When monoclinic TiZrO<sub>4</sub> (space group C2/m) (-3% axial strain in the [001] direction) is calculated with r²SCAN, the longest distance from Ti to its first shell of neighbours is 2.145 Å and the mean transverse strain is 0.967 %.
When orthorhombic TiPt<sub>3</sub>Al<sub>5</sub> (space group Imm2) (+1% axial strain in the [100] direction) is calculated with r²SCAN, the longest distance from Ti to its first shell of neighbours is 2.573 Å and the mean transverse strain is -0.323 %.
We ran r²SCAN on B19 TiPd (+0.5% axial strain in the [001] direction) and found that its longest distance from Ti to its first shell of neighbours is 3.028 Å and its mean transverse strain is -0.155 %.
When monoclinic Ti<sub>2</sub>Si<sub>2</sub>O<sub>7</sub> (space group C2/m) (+2.25% axial strain in the [010] direction) is calculated with PBEsol, the longest distance from Ti to its first shell of neighbours is 2.096 Å and the mean transverse strain is -0.846 %.